Computed values

vacuum-separated Hf0.5Zr0.5O2 (112) slab containing 8 cation planes and constructed from the tetragonal structure (space group P42/nmc), indexing cell 3.6 × 3.6 × 5.2 Å, alternate-plane Hf/Zr order, substitution per face: 1 × (2 F for one O) per 37 Å² by LDA on r2SCAN+rVV10 geometries (remark: not checked against measurements; the film left that phase as it relaxed, and what it became depends on the search) => surface excess energy per unit area, averaged over the top and bottom surfaces and referenced to the crystal and free HF and H2O at 0 K 0.307 J/m^2, energy with respect to the bulk monoclinic (P21/c) phase and isolated HF and H2O molecules at 0 K 172.4 meV per cation, abs(E_vac(top face) − E_vac(bottom face)) 0.00 eV
freestanding HfO2 membrane with (100) faces and 4 cation layers, derived from the cubic Fm-3m polymorph, without adsorbed species by PBEsol on r2SCAN+rVV10 geometries (remark: not checked against measurements; the film left that phase as it relaxed, and what it became depends on the search) => surface excess energy per unit area relative to the parent crystal, averaged over both sides 1.167 J/m^2, ΔE vs. bulk monoclinic (P21/c) 665.8 meV per cation, abs(E_vac(top face) − E_vac(bottom face)) 0.00 eV
a free-standing (001) film of 2 cation layers cut from polar orthorhombic (Pca21) ZrO2, polar axis c, bare, faces named by its polarization as cut by one-shot HSE06 on r2SCAN+rVV10 orbitals and geometries (remark: not checked against measurements; the film left that phase as it relaxed, and what it became depends on the search) => surface excess energy per unit area relative to the parent crystal, averaged over both sides 1.165 J/m^2, ΔE vs. bulk monoclinic (P21/c) 1033.1 meV per cation